Computed values

1. Pt3CdO6 (Cmmm): r²SCAN formation energy per atom -0.8 eV per atom
2. InRh2Y2 (Immm): PET-OMat-S (machine-learned potential) formation energy per atom -0.8 eV per atom
3. OS3Sr4 (C2/m): r²SCAN formation energy per atom -2.4 eV per atom
4. BeCdS4Zn2 (R3m): GGA-PBEsol formation energy per atom -0.8 eV per atom
5. BaIn2O6Pb (R-3): AM05 (remark: doubtful: it includes the strain energy of another functional's geometry) formation energy per atom -1.6 eV per atom
6. zinc fluorotitanate (Fm-3m): GGA-PBEsol formation energy per atom -3.0 eV per atom
7. GePbPt4Sn2Zr4 (Cm): r2SCAN+rVV10 (remark: doubtful: it includes the strain energy of another functional's geometry) formation energy per atom -1.1 eV per atom
8. LaPSY (R3m): r²SCAN formation energy per atom -2.2 eV per atom